Relaxed structures from a DFT study of the Si vacancy at the Si core of the 90° Shockley partial in SiC (F-43m)

They can include metastable forms and reference structures, such as a clean host or a free molecule. Learned potentials proposed many of the starting structures, and made any amorphous part.

The defect in the dipole's cell (C288Si287, charge -2), relaxed in r2SCAN:
575
Lattice="15.0888 -15.1411 0.0158 16.9147 15.1411 -0.0209 0 0 12.3218" pbc="T T T"
C 8.442 -7.887 0.013
Si 15.611 -7.255 0.005
C 15.641 -5.363 0.008
C 20.927 -5.38 0.01
Si 22.7 -4.785 0.026
Si 17.428 -4.737 0.006
C 22.751 -2.897 0.027
C 27.851 -2.91 0.006
C 17.528 -2.846 0.005
Si 14.002 -2.191 0.002
Si 6.171 0.351 0.014
C 16.263 2.212 0.001
C 27.276 2.159 0.001
C 11.075 2.371 0.014
Si 18.064 2.84 -0.003
Si 12.81 2.908 0.014
C 18.148 4.731 0.003
C 23.548 4.679 0.027
C 7.582 4.802 -0.005
C 12.873 4.778 0.016
Si 25.353 5.331 0.002
Si 9.344 5.394 -0.003
Si 14.627 5.383 0.01
Si 19.944 5.352 0.004
C 19.963 7.247 0
C 9.343 7.257 0.008
C 14.641 7.263 0.009
Si 11.106 7.859 0.025
Si 16.403 7.892 0.001
Si 21.753 7.883 0.004
C 16.37 9.78 -0.006
C 21.728 9.775 -0.008
Si 12.831 10.361 0.006
Si 18.136 10.414 -0.011
Si 23.542 2.755 0.064
C 11.085 9.725 0.051
Si 24.522 -2.321 0.172
C 7.777 -0.416 0.185
Si 10.841 0.532 0.162
C 25.057 -0.496 0.606
C 26.596 -0.489 1.312
Si 8.801 0.516 1.26
C 13.067 -12.934 1.537
Si 14.835 -12.298 1.538
C 14.749 -10.407 1.542
C 20.038 -10.367 1.53
Si 11.137 -9.801 1.547
Si 16.521 -9.776 1.54
C 11.13 -7.885 1.543
C 16.496 -7.886 1.544
C 21.775 -7.87 1.548
Si 18.269 -7.258 1.542
Si 12.929 -7.248 1.546
C 18.291 -5.372 1.546
C 7.552 -5.306 1.54
C 12.959 -5.347 1.547
Si 20.065 -4.754 1.549
Si 9.372 -4.656 1.512
Si 14.763 -4.724 1.548
C 20.142 -2.867 1.544
C 3.836 -2.814 1.544
C 9.43 -2.758 1.465
Si 16.678 -2.204 1.543
Si 5.64 -2.117 1.529
Si 11.321 -2.148 1.534
C 22.163 -0.381 1.492
C 16.911 -0.316 1.528
Si 3.493 0.343 1.543
Si 18.739 0.31 1.501
Si 30.196 0.314 1.497
C 3.269 2.23 1.523
C 18.95 2.198 1.531
C 8.453 2.342 1.505
Si 26.275 2.728 1.549
Si 20.786 2.803 1.534
Si 5.004 2.897 1.499
Si 15.414 2.851 1.548
Si 10.196 2.95 1.54
C 15.496 4.74 1.548
C 20.843 4.707 1.543
C 26.247 4.664 1.536
Si 6.704 5.408 1.511
Si 17.271 5.369 1.544
C 22.667 7.247 1.546
C 17.292 7.261 1.542
Si 13.749 7.877 1.55
Si 19.072 7.892 1.538
C 13.718 9.757 1.549
C 19.044 9.787 1.532
Si 15.468 10.4 1.534
Si 20.828 10.436 1.528
C 15.379 12.286 1.519
Si 17.124 12.933 1.513
C 16.915 14.825 1.492
Si 23.546 -7.288 1.556
Si 7.546 -7.23 1.555
C 23.542 -5.437 1.565
Si 25.292 -4.833 1.629
C 14.862 -2.831 1.55
Si 21.918 -2.272 1.556
Si 26.968 -2.325 1.553
C 11.741 -0.299 1.593
C 5.288 -0.243 1.574
Si 13.47 0.33 1.562
C 13.646 2.224 1.551
C 10.224 4.808 1.552
Si 22.652 5.328 1.566
Si 11.987 5.386 1.552
C 11.992 7.253 1.562
C 25.264 -2.988 1.717
C 24.383 2.107 1.656
Si 23.915 0.234 1.869
Si 8.612 -2.085 3.011
C 9.15 -0.27 2.955
C 29.294 -0.332 3.002
Si 21.327 0.269 3.021
Si 27.413 0.267 2.959
Si 7.578 2.964 3.016
C 15.724 -12.927 3.081
Si 17.479 -12.289 3.08
C 12.058 -10.421 3.085
C 17.402 -10.403 3.084
Si 13.844 -9.781 3.084
Si 19.16 -9.765 3.078
C 8.443 -7.89 3.092
C 13.825 -7.884 3.086
C 19.134 -7.888 3.086
Si 15.611 -7.256 3.086
Si 20.897 -7.27 3.085
Si 10.238 -7.23 3.084
C 15.64 -5.364 3.088
C 20.901 -5.41 3.091
C 10.257 -5.313 3.075
Si 22.667 -4.842 3.096
Si 12.074 -4.698 3.091
Si 17.427 -4.737 3.088
Si 6.657 -4.629 3.08
C 22.673 -3.015 3.093
C 27.853 -2.897 3.1
C 12.159 -2.802 3.106
C 17.522 -2.847 3.087
C 6.654 -2.666 3.071
Si 2.877 -2.197 3.07
Si 14.006 -2.184 3.099
Si 19.313 -2.224 3.082
C 2.615 -0.308 3.067
C 14.278 -0.301 3.123
C 19.528 -0.334 3.062
Si 0.834 0.321 3.058
Si 16.08 0.325 3.094
Si 10.88 0.353 3.116
C 11.024 2.245 3.076
C 16.278 2.213 3.086
C 21.651 2.156 3.098
C 27.252 2.164 3.061
C 5.823 2.36 3.06
Si 18.076 2.84 3.078
Si 29.046 2.82 3.055
Si 12.787 2.858 3.087
C 12.849 4.742 3.091
C 18.157 4.735 3.081
C 23.545 4.678 3.127
C 7.578 4.821 3.054
Si 25.354 5.328 3.083
Si 9.342 5.405 3.08
Si 14.616 5.365 3.087
Si 19.953 5.358 3.083
C 14.631 7.249 3.088
C 9.339 7.263 3.089
C 19.977 7.263 3.078
Si 11.107 7.852 3.106
Si 16.396 7.884 3.081
Si 21.773 7.907 3.08
C 11.093 9.707 3.133
C 16.362 9.772 3.075
C 21.765 9.826 3.068
Si 12.829 10.362 3.095
Si 18.128 10.408 3.068
C 18.03 12.295 3.056
Si 14.473 12.919 3.051
Si 6.016 0.501 3.154
Si 23.531 2.757 3.185
Si 24.354 -2.345 3.269
C 23.84 -0.511 3.734
Si 8.105 0.523 4.213
C 22.296 -0.5 4.407
C 26.739 -0.377 4.544
C 8.432 2.333 4.546
C 13.05 -12.938 4.619
Si 14.826 -12.302 4.624
C 14.743 -10.41 4.627
C 20.034 -10.364 4.631
Si 11.156 -9.78 4.628
Si 16.517 -9.778 4.628
C 11.142 -7.874 4.624
C 16.492 -7.889 4.629
C 21.777 -7.87 4.627
Si 18.264 -7.262 4.629
Si 23.547 -7.279 4.642
Si 7.545 -7.231 4.63
Si 12.936 -7.244 4.628
C 18.285 -5.378 4.63
C 23.544 -5.421 4.649
C 7.55 -5.307 4.622
C 12.966 -5.347 4.631
Si 20.058 -4.767 4.629
Si 9.363 -4.658 4.622
Si 14.767 -4.725 4.632
C 20.128 -2.89 4.626
C 3.81 -2.835 4.609
C 14.868 -2.835 4.638
C 9.401 -2.738 4.62
Si 21.9 -2.328 4.615
Si 26.963 -2.27 4.631
Si 16.68 -2.204 4.632
Si 5.583 -2.145 4.599
C 5.162 -0.285 4.629
C 16.91 -0.317 4.638
Si 3.427 0.331 4.619
Si 18.719 0.314 4.612
Si 30.167 0.31 4.567
C 3.26 2.226 4.611
C 13.632 2.224 4.634
C 18.938 2.203 4.624
Si 15.411 2.846 4.626
Si 20.766 2.818 4.624
Si 26.346 2.808 4.635
Si 4.989 2.904 4.61
Si 10.187 2.903 4.604
C 15.491 4.736 4.627
C 20.836 4.717 4.628
C 26.284 4.709 4.618
C 10.215 4.775 4.616
Si 22.646 5.34 4.647
Si 6.701 5.408 4.598
Si 11.98 5.372 4.632
Si 17.269 5.364 4.622
C 11.987 7.242 4.643
C 17.289 7.255 4.62
C 22.664 7.255 4.626
Si 13.746 7.869 4.629
Si 19.069 7.886 4.618
C 13.718 9.746 4.628
C 19.038 9.778 4.608
Si 15.465 10.398 4.614
Si 20.819 10.422 4.604
C 15.374 12.288 4.598
Si 17.118 12.932 4.593
C 16.898 14.825 4.577
Si 25.301 -4.823 4.686
C 25.279 -2.969 4.741
Si 11.284 -2.146 4.662
C 11.584 -0.266 4.721
Si 13.414 0.34 4.668
C 24.56 2.142 4.74
Si 24.99 0.261 4.952
C 7.794 -0.289 5.866
C 6.524 -2.816 6.144
Si 8.313 -2.126 6.08
C 19.618 -0.338 6.11
C 29.37 -0.337 6.123
Si 6.049 0.343 6.121
Si 21.501 0.259 6.052
Si 27.575 0.265 6.079
C 5.885 2.244 6.122
C 21.684 2.156 6.14
Si 7.593 2.945 6.098
C 7.579 4.803 6.127
C 21.73 9.782 6.148
Si 18.13 10.409 6.148
C 18.035 12.297 6.136
Si 14.477 12.909 6.14
C 15.729 -12.929 6.168
Si 17.488 -12.294 6.173
C 12.061 -10.415 6.169
C 17.408 -10.404 6.17
Si 13.846 -9.778 6.17
Si 19.168 -9.762 6.174
C 8.443 -7.887 6.172
C 13.825 -7.882 6.169
C 19.144 -7.88 6.172
Si 15.611 -7.255 6.17
Si 20.911 -7.257 6.171
Si 10.239 -7.234 6.165
C 15.641 -5.363 6.173
C 20.926 -5.379 6.173
C 10.263 -5.323 6.157
Si 22.699 -4.785 6.188
Si 6.603 -4.7 6.16
Si 12.077 -4.703 6.174
Si 17.428 -4.737 6.171
C 22.751 -2.897 6.187
C 27.849 -2.912 6.167
C 12.167 -2.81 6.188
C 17.529 -2.846 6.17
Si 2.883 -2.199 6.157
Si 14.003 -2.193 6.183
Si 19.326 -2.222 6.16
C 2.641 -0.31 6.183
C 14.237 -0.309 6.207
Si 0.836 0.319 6.159
Si 16.051 0.322 6.176
C 16.26 2.21 6.172
C 27.276 2.158 6.164
C 11.058 2.344 6.161
Si 18.063 2.839 6.163
Si 23.542 2.755 6.225
Si 29.056 2.83 6.152
Si 12.806 2.895 6.171
C 18.147 4.731 6.165
C 23.548 4.679 6.187
C 12.862 4.766 6.173
Si 25.353 5.331 6.161
Si 9.343 5.393 6.153
Si 14.621 5.376 6.168
Si 19.944 5.352 6.166
C 19.964 7.249 6.161
C 9.34 7.252 6.161
C 14.635 7.257 6.169
Si 11.104 7.856 6.185
Si 16.398 7.887 6.161
Si 21.755 7.884 6.163
C 11.083 9.722 6.211
C 16.364 9.775 6.154
Si 12.829 10.358 6.167
Si 24.522 -2.321 6.332
Si 10.853 0.498 6.309
C 25.057 -0.497 6.766
Si 8.708 0.51 7.254
C 26.595 -0.49 7.474
C 9.369 -2.708 7.636
C 8.458 2.342 7.6
C 13.067 -12.935 7.704
Si 14.836 -12.298 7.708
C 14.749 -10.408 7.708
C 20.057 -10.399 7.703
Si 11.136 -9.802 7.71
Si 16.521 -9.778 7.71
C 11.13 -7.886 7.707
C 16.496 -7.888 7.709
C 21.78 -7.884 7.705
Si 18.269 -7.26 7.711
Si 23.549 -7.293 7.718
Si 7.544 -7.235 7.713
Si 12.929 -7.249 7.711
C 18.292 -5.374 7.71
C 23.543 -5.441 7.724
C 7.544 -5.313 7.698
C 12.96 -5.349 7.715
Si 20.066 -4.756 7.713
Si 14.764 -4.727 7.714
Si 9.353 -4.643 7.677
C 20.144 -2.87 7.706
C 3.821 -2.827 7.698
C 14.863 -2.836 7.721
Si 21.919 -2.273 7.718
Si 26.968 -2.326 7.715
Si 5.609 -2.171 7.701
Si 16.678 -2.207 7.71
Si 11.275 -2.137 7.718
C 22.165 -0.382 7.652
C 5.392 -0.284 7.738
C 16.911 -0.32 7.701
Si 3.54 0.329 7.717
Si 18.739 0.309 7.668
Si 30.193 0.313 7.669
C 3.305 2.217 7.692
C 13.614 2.222 7.721
C 18.948 2.196 7.695
Si 26.274 2.728 7.71
Si 15.396 2.845 7.713
Si 20.785 2.802 7.697
Si 5.054 2.855 7.69
Si 10.187 2.963 7.686
C 15.485 4.735 7.709
C 20.841 4.705 7.704
C 26.246 4.664 7.696
C 10.22 4.813 7.702
Si 22.651 5.325 7.726
Si 6.718 5.389 7.686
Si 11.984 5.386 7.713
Si 17.264 5.364 7.705
C 22.664 7.244 7.706
C 11.991 7.253 7.721
C 17.287 7.256 7.702
Si 13.747 7.876 7.711
Si 19.067 7.886 7.699
C 13.717 9.755 7.71
C 19.038 9.781 7.691
Si 15.467 10.398 7.696
Si 20.821 10.421 7.687
C 15.379 12.284 7.681
Si 17.122 12.931 7.678
C 16.91 14.822 7.676
Si 25.292 -4.835 7.79
C 11.594 -0.274 7.832
Si 13.392 0.334 7.765
C 24.383 2.106 7.817
C 25.264 -2.99 7.878
Si 23.916 0.233 8.03
C 8.446 -0.209 8.952
Si 27.41 0.267 9.121
C 15.745 -12.929 9.244
Si 17.507 -12.298 9.247
C 12.056 -10.422 9.246
C 17.413 -10.41 9.246
Si 13.843 -9.782 9.246
Si 19.176 -9.783 9.245
C 13.825 -7.887 9.247
C 19.141 -7.9 9.247
Si 15.611 -7.258 9.248
Si 20.904 -7.282 9.248
Si 10.233 -7.224 9.243
C 15.643 -5.367 9.25
C 10.247 -5.3 9.232
Si 6.635 -4.668 9.243
Si 17.428 -4.739 9.249
C 17.527 -2.85 9.248
C 6.598 -2.753 9.227
Si 2.889 -2.203 9.24
Si 19.316 -2.226 9.243
Si 8.448 -2.068 9.183
C 2.676 -0.314 9.237
C 19.534 -0.337 9.222
C 29.289 -0.333 9.167
Si 0.866 0.321 9.226
Si 21.33 0.267 9.182
C 5.949 2.246 9.219
C 16.264 2.209 9.247
C 27.251 2.164 9.223
C 10.969 2.282 9.239
Si 18.067 2.836 9.239
Si 29.045 2.82 9.217
Si 7.679 2.899 9.245
C 18.15 4.73 9.242
C 7.599 4.791 9.208
Si 25.353 5.327 9.244
Si 14.608 5.364 9.249
Si 19.947 5.352 9.244
C 14.63 7.249 9.249
C 9.343 7.263 9.249
C 19.97 7.254 9.239
Si 16.395 7.884 9.242
Si 21.764 7.894 9.242
C 16.364 9.773 9.236
C 21.749 9.804 9.229
Si 18.13 10.407 9.23
C 18.038 12.297 9.218
Si 14.474 12.92 9.213
C 8.441 -7.891 9.251
C 20.904 -5.418 9.251
Si 22.669 -4.846 9.258
Si 12.066 -4.693 9.253
C 22.674 -3.018 9.253
C 27.853 -2.897 9.262
C 12.138 -2.799 9.269
Si 13.989 -2.191 9.262
C 14.239 -0.307 9.287
Si 16.059 0.322 9.255
Si 6.369 0.398 9.258
Si 10.564 0.436 9.328
C 21.652 2.154 9.259
Si 23.53 2.756 9.346
Si 12.747 2.86 9.252
C 12.84 4.746 9.253
C 23.544 4.677 9.288
Si 9.35 5.401 9.252
Si 11.11 7.853 9.27
C 11.094 9.708 9.293
Si 12.83 10.363 9.257
Si 24.355 -2.346 9.43
C 23.84 -0.512 9.894
C 22.297 -0.502 10.567
C 26.737 -0.377 10.705
C 5.397 -0.287 10.749
Si 30.173 0.311 10.723
C 16.91 14.825 10.729
C 13.054 -12.937 10.777
Si 14.832 -12.302 10.779
C 14.745 -10.411 10.785
C 20.063 -10.398 10.779
Si 11.153 -9.778 10.787
Si 16.52 -9.78 10.783
C 11.139 -7.872 10.781
C 16.493 -7.89 10.787
C 21.785 -7.883 10.787
Si 18.266 -7.264 10.784
Si 23.551 -7.283 10.805
Si 7.543 -7.236 10.793
Si 12.934 -7.244 10.785
C 18.287 -5.38 10.789
C 23.545 -5.423 10.81
C 7.542 -5.322 10.782
C 12.965 -5.35 10.785
Si 20.059 -4.77 10.788
Si 25.302 -4.823 10.848
Si 14.767 -4.728 10.788
Si 9.343 -4.639 10.774
C 20.13 -2.893 10.786
C 3.825 -2.828 10.775
C 14.87 -2.84 10.79
C 9.351 -2.706 10.763
Si 21.902 -2.329 10.775
Si 26.963 -2.269 10.792
Si 5.619 -2.172 10.772
Si 16.68 -2.207 10.787
Si 11.227 -2.136 10.81
C 16.913 -0.32 10.785
Si 3.563 0.331 10.754
Si 13.346 0.35 10.806
Si 18.72 0.312 10.767
C 3.313 2.218 10.762
C 13.609 2.227 10.788
C 18.936 2.202 10.781
C 8.475 2.373 10.767
Si 15.396 2.845 10.784
Si 20.765 2.816 10.783
Si 26.344 2.808 10.795
Si 5.067 2.852 10.766
Si 10.151 2.932 10.798
C 15.486 4.736 10.787
C 20.834 4.715 10.788
C 26.282 4.71 10.779
C 10.239 4.812 10.789
Si 22.644 5.337 10.808
Si 6.729 5.382 10.763
Si 11.986 5.389 10.799
Si 17.266 5.364 10.783
C 22.661 7.249 10.788
C 11.998 7.257 10.806
C 17.288 7.256 10.782
Si 13.752 7.877 10.792
Si 19.069 7.886 10.779
C 13.724 9.753 10.79
C 19.04 9.78 10.77
Si 15.469 10.402 10.775
Si 20.824 10.421 10.77
C 15.38 12.292 10.759
Si 17.126 12.934 10.755
C 25.279 -2.969 10.902
C 11.436 -0.247 10.856
C 24.559 2.142 10.901
Si 24.989 0.261 11.113
Si 21.501 0.259 12.212
Si 27.576 0.266 12.237
Si 7.635 2.911 12.249
C 15.736 -12.928 12.315
Si 17.497 -12.295 12.313
C 12.06 -10.414 12.327
C 17.411 -10.404 12.319
Si 13.846 -9.778 12.327
Si 19.173 -9.763 12.311
C 13.825 -7.882 12.327
C 19.146 -7.88 12.321
Si 20.914 -7.259 12.325
Si 10.237 -7.231 12.319
C 10.262 -5.322 12.304
Si 6.6 -4.706 12.319
Si 12.075 -4.702 12.32
C 6.522 -2.845 12.303
C 12.169 -2.811 12.315
Si 2.902 -2.195 12.319
Si 19.326 -2.222 12.318
Si 8.308 -2.107 12.304
C 2.686 -0.306 12.297
C 14.248 -0.307 12.316
C 19.618 -0.339 12.267
C 29.371 -0.336 12.278
Si 0.861 0.321 12.293
Si 16.055 0.324 12.311
C 5.905 2.246 12.317
C 21.684 2.156 12.3
Si 29.056 2.831 12.309
C 18.046 12.304 12.298
Si 14.479 12.911 12.299
